First-principles data

crystal & case & method & remark & result \\
\hline
substitutional indium (In_Hf) near the interface in an amorphous HfO2-on-InGaZnO4 stack, both layers amorphous & within a-HfO2, 5.7 Å beyond interface 1, first shell of 7 O & HISS & one site in one model; a metastable level in HSE06; involves a charge at which the stack's own anions bond to each other; not converged with the cell's size; the same calculation in HSE06 missed its lab check & transition level above valence band of amorphous InGaZnO4 (+1/0) 3.01 eV \\
C on O's site with added H near the interface of amorphous Al2O3 on amorphous InGaZnO4 & 1.2 Å into the amorphous InGaZnO4 from interface 1 & HISS & one site in one model; one charge is only metastable; the passivant doesn't stay bonded at the defect; includes a wider rearrangement of the stack; its depth differs with its charge; the same calculation in HSE06 missed its lab check & transition level above valence band of amorphous InGaZnO4 (+5/+4) 5.02 eV \\
N on O's site with added F near the interface of amorphous SiO2 on amorphous InGaZnO4 (model 2) & 3.5 Å into the amorphous InGaZnO4 from interface 1 & r2SCAN & one site in one model; the glass itself may hold the carrier; includes a wider rearrangement of the stack; an unsure charge correction; its depth differs with its charge; the same calculation in HSE06 missed its lab check & transition level above valence band of amorphous InGaZnO4 (+4/-2) 1.33 eV \\